{"compound": "Sn2SSe", "space_group": "R-3m", "system": "(11-20) surface, 6.2 Å film", "method": "HSE", "remark": "doubtful: the run may have ended in a false, metastable or unconverged electronic or spin state", "work function φ [eV]": 4.39}
{"compound": "wolfram (W)", "system": "film, in (001) orientation,, about 14 Å thick, with tantalum in place of the outermost tungsten", "method": "GGA-PBE", "work function φ [eV]": 4.09}
{"compound": "HfTiSi4", "space_group": "Amm2", "system": "(010) surface, 7.2 Å film", "method": "GGA-PBEsol", "work function φ [eV]": 4.57}
{"compound": "indium monobismuthide (InBi)", "space_group": "P4/nmm, tetragonal", "system": "(100) face, 12.2 Å slab", "method": "GGA-PBE", "work function φ [eV]": 4.00}
{"compound": "Ag1 In4 Ni1", "space_group": "I422, tetragonal", "system": "(100) face, 10.2 Å slab", "method": "GGA-PBE", "work function φ [eV]": 3.83}
{"compound": "lithium nickel dioxide (LiNiO2)", "space_group": "I41/amd, tetragonal", "system": "(001) face, 4.2 Å slab", "method": "GGA-PBEsol", "work function φ [eV]": 5.49}
{"compound": "CrSi2-type tantalum digermanide", "system": "(0001) face, 11.2 Å slab", "method": "rVV10", "work function φ [eV]": 4.46}
{"compound": "Co2 Mo1 Nb3", "space_group": "Fmm2, orthorhombic", "system": "(110) face, 8.5 Å slab", "method": "GGA-PBE", "work function φ [eV]": 3.77}
{"compound": "strontium (Sr)", "system": "film, in (311) orientation,, about 8 Å thick, with calcium in place of the outermost strontium", "method": "GGA-PBE", "work function φ [eV]": 2.61}
{"compound": "P1 Ru2 Sb1", "space_group": "Pmn21, orthorhombic", "system": "(010) face, 19.4 Å slab", "method": "r²SCAN+SOC", "work function φ [eV]": 4.48}
{"compound": "hafnium silicon telluride (HfSiTe)", "system": "Te-site I in a sheet, +0.5% in-plane biaxial strain, 1 in 8 substituted", "method": "WC", "remark": "doubtful", "work function φ [eV]": 4.63}
{"compound": "B1 zirconium(III) nitride", "system": "(001) face, 11.4 Å slab", "method": "GGA-PBE", "work function φ [eV]": 2.29, "experimental value": "ZrN (Fm-3m): work function = 3.9 eV"}
{"compound": "TiTaGe2", "space_group": "Amm2", "system": "(010) surface, 6.0 Å film", "method": "GGA-PBE", "work function φ [eV]": 3.86}
{"compound": "Ga2 Li1 Ru1", "space_group": "Fm-3m, cubic", "system": "(110) face, 10.7 Å slab", "method": "r²SCAN", "work function φ [eV]": 4.27}
{"compound": "ZrNbC2", "space_group": "R-3m", "system": "(11-20) surface, 9.6 Å film", "method": "r²SCAN", "work function φ [eV]": 3.35}
{"compound": "rutile VO2", "space_group": "P42/mnm", "system": "(001) surface, 5.7 Å film", "method": "DFT-LDA", "work function φ [eV]": 5.26, "experimental value": "VO2 (P21/c): work function = 4.81 eV"}